Simulation summary

When a sheet of CuGaBr4 [P2/m] (3 layers) is calculated with LDA, the electron affinity is 5.2 eV.